r²SCAN run on tetragonal MgCd₆ZnSe₈ (I-4m2), arsenic replacing selenium (next to 3 Cd and 1 Mg), 1 out of 16 finished: mean dopant–neighbour distance over the 4 closest atoms = 2.604 Å, atomic volume change ΔΩ/Ω0 = 0.038 %